DFT results

With DFT-r2SCAN, we obtain for GaInAl2N4 (C2/m) (constrained to the ScInAl2N4 lattice) a mean distance to the nearest neighbour of 2.079 Å and a mean distance from the Ga site to its 6 nearest neighbours of 2.190 Å. With DFT-HSE06, we obtain for EuNi4Sb2 (R-3m) a calculated band gap of 0.00 eV. Calculations on BaRu2SiP (I4mm) (-2% uniaxial strain parallel to [001]) with DFT-HSE06 yield a volume of 19.5 Å³/atom. With MACE-MPA-0 (machine-learned potential), we obtain for HfZrZn4 (Immm) a lowest optical phonon at the zone centre (negative if imaginary) of 33.83 cm⁻¹.